First-principles data

Formula	Space group	System	Functional	Remark	Result
CuAlF$_{6}$	P-3, trigonal	-1.6% biaxial strain in the (0001) plane	HSE06 hybrid DFT	doubtful	magnetic moment per atom 0.08 μB/atom
Fe$_{6}$In$_{2}$N	Fm-3m, cubic	-	MACE-MPA-0 (machine-learned potential)	without LO-TO splitting	highest Γ-point phonon frequency 357 cm⁻¹
W$_{2}$MoPt	R-3m, rhombohedral	-	MACE-MPA-0 (machine-learned potential)	-	ΔE$_{f}$ 0.19 eV/atom
CrCo$_{3}$	I4/mmm, tetragonal	-0.5% biaxial strain in the (001) plane	DFT (PBEsol)	doubtful	strain component in the direction normal to (001) 0.491 %